Formula, Symmetry, System, Functional, Remark, Result
Au, Fm-3m, "isolated [110] wire in vacuum, 1.04 nm in diameter,, temperature 300 K, axial current flow, 14 atoms in the 1D unit cell", PBEsol + non-self-consistent spin-orbit coupling on rescaled r2SCAN geometries, not checked against measurements, "Sharvin conductance 11.7 G₀; Sharvin conductance per unit cross section GSh/A 1.10 ×10¹⁵ S/m²; bulk-normalized ballistic conductance per area 1.20; bulk-normalized conductivity (CRTA, same τ as bulk) 1.07"
TaN, P-6m2, "isolated [10-10] wire in vacuum, 0.46 nm in diameter,, 8-atom Ta4N4 repeat unit, axial transport at 300 K", PBEsol on rescaled r2SCAN geometries, not checked against measurements; partly reconstructed from the ideal cut, conductance in the ballistic limit (Fermi energy shifted by -0.2 eV) 0.0129 G₀; conductance in the ballistic limit (Fermi energy shifted by -0.1 eV) 0.0003 G₀; conductance in the ballistic limit (Fermi energy shifted by +0.1 eV) 0.0006 G₀; conductance in the ballistic limit (Fermi energy shifted by +0.2 eV) 0.0283 G₀
NiSi2, Fm-3m, "free-standing 1.97 nm diameter [110] nanowire, 89 atoms per repeat, as Ni30Si59, 300 K, current along the wire", PBEsol on rescaled r2SCAN geometries, not checked against measurements; the k-mesh may miscount a channel, "Sharvin conductance 19.4 G₀; Sharvin conductance per unit cross section GSh/A 0.493 ×10¹⁵ S/m²; bulk-normalized ballistic conductance per area 0.844; bulk-normalized conductivity (CRTA, same τ as bulk) 0.664"
Ta, Im-3m, "isolated [111] wire in vacuum, 1.73 nm in diameter,, temperature 300 K, axial current flow, 37 atoms in the 1D unit cell", PBEsol + non-self-consistent spin-orbit coupling on rescaled r2SCAN geometries, "not checked against measurements; functionals differ widely on its moments; its moments gain little, and may vanish with more k-points; the k-mesh may miscount a channel", "Sharvin conductance 20.2 G₀; Sharvin conductance per unit cross section GSh/A 0.681 ×10¹⁵ S/m²; bulk-normalized ballistic conductance per area 0.375; bulk-normalized conductivity (CRTA, same τ as bulk) 0.189"
Cu, Fm-3m, "free-standing 0.45 nm diameter [100] nanowire, 5 atoms per repeat, 300 K, current along the wire", PBEsol on rescaled r2SCAN geometries, not checked against measurements; very sensitive to the Fermi level, "Sharvin conductance 1.43 G₀; Sharvin conductance per unit cross section GSh/A 0.696 ×10¹⁵ S/m²; bulk-normalized ballistic conductance per area 0.623; bulk-normalized conductivity (CRTA, same τ as bulk) 0.349"
W, Im-3m, "free-standing 1.19 nm diameter [111] nanowire, 19 atoms per repeat, 300 K, current along the wire", PBEsol + non-self-consistent spin-orbit coupling on rescaled r2SCAN geometries, not checked against measurements, conductance in the ballistic limit (Fermi energy shifted by -0.2 eV) 15.5 G₀; conductance in the ballistic limit (Fermi energy shifted by -0.1 eV) 14.6 G₀; conductance in the ballistic limit (Fermi energy shifted by +0.1 eV) 17.1 G₀; conductance in the ballistic limit (Fermi energy shifted by +0.2 eV) 16.3 G₀
Nb, Im-3m, "isolated [100] wire in vacuum, 0.65 nm in diameter,, temperature 300 K, axial current flow, 6 atoms in the 1D unit cell", RPBE on rescaled r2SCAN geometries, "not checked against measurements; functionals differ widely on its moments; its moments gain little, and may vanish with more k-points", conductance in the ballistic limit (Fermi energy shifted by -0.2 eV) 7.30 G₀; conductance in the ballistic limit (Fermi energy shifted by -0.1 eV) 7.66 G₀; conductance in the ballistic limit (Fermi energy shifted by +0.1 eV) 6.31 G₀; conductance in the ballistic limit (Fermi energy shifted by +0.2 eV) 9.04 G₀
CuAl2, I4/mcm, "isolated [001] wire in vacuum, 0.96 nm in diameter,, 24-atom Al16Cu8 repeat unit, axial transport at 300 K", PBEsol on rescaled r2SCAN geometries, not checked against measurements; partly reconstructed from the ideal cut; very sensitive to the Fermi level, "Sharvin conductance 5.28 G₀; Sharvin conductance per unit cross section GSh/A 0.567 ×10¹⁵ S/m²; bulk-normalized ballistic conductance per area 0.496; bulk-normalized conductivity (CRTA, same τ as bulk) 0.288"